Calculated properties

According to r2SCAN meta-GGA, YGe3 (space group P-62m) has a volume of 23.4 Å³/atom.
At the r2SCAN+rVV10 level, Nb₃SeS₃ (space group P2₁/m) shows a formation energy of -1.25 eV/atom.